Simulation summary

With PBEsol ΔSCF on r²SCAN+rVV10 geometries, we obtain for an O atom (in C2H6AlO3; bonded to H and O; donating an H bond to O) of the adsorbed product of the step O-AlMe2* + O3 → O-AlMe(CH2-OOOH)* (earlier: AlMe3 monomer binds at O-H and loses Me as CH4) on α-cristobalite SiO2(101) with 4.9 single silanols per nm² (coverage 0.61 per nm²) (remark: its lab check passed, but had no case like this; the product may have lower forms; less sure, as electrons probably drifted into a level that the hole pulls down) a core-level O 1s binding energy (from the vacuum level of the adsorbate-free surface, calibrated to one measured line) of 538.89 eV and a core-level O 1s binding-energy shift (relative to the substrate's own line) of 0.94 eV.